Computed values

formula  space group  functional  result
monoclinic Sr4SbAsBr2  No. 11  HSE06  mean distance from As to its 6 nearest neighbours 3.083 Å
triclinic LaY5SbAs5  No. 1  r²SCAN  mean distance from As to its 6 nearest neighbours 2.962 Å
monoclinic ordered Ca2CdAs0.5P0.5Sb  No. 8  r²SCAN  mean distance from As to its 6 nearest neighbours 2.877 Å; mean distance from P to its 6 nearest neighbours 2.831 Å
orthorhombic ordered CaCu4Sb0.5As1.5  No. 38  r²SCAN  mean distance from As to its 6 nearest neighbours 2.492 Å